Calculated properties

| Compound | Symmetry | System | Theory | Remark | Formation energy relative to that of Cl's most stable site (extreme Ni-rich limit, where a native defect costs no energy) [eV] | Formation energy relative to that of Cl's most stable site (extreme Si-rich limit, where a native defect costs no energy) [eV] | Formation energy relative to that of Cl's most stable site (chemical potentials midway between their two extremes) [eV] |
|---|---|---|---|---|---|---|---|
| NiSi | Pnma | added Cl atom, Si-site kick-out, with the displaced Si kept in the cell | DFT-r2SCAN | not checked against measurements; a lower pair with a displaced host atom isn't counted | 3.33 | 1.65 | 2.28 |